DFT results

Mo3WTe8 (Imm2, No. 44) by rev-vdW-DF2 -> theoretical largest energy gap near the Fermi level 0.728 eV, theoretical energy of the lowest unoccupied state relative to the highest occupied state 0.728 eV